MnFeSi2 (P21, no. 4), neutral H interstitial, 32-atom supercell, referenced to the pure elements / r2SCAN+rVV10 (remark: doubtful: it includes the strain energy of another functional's geometry) / ΔEf: 0.65 eV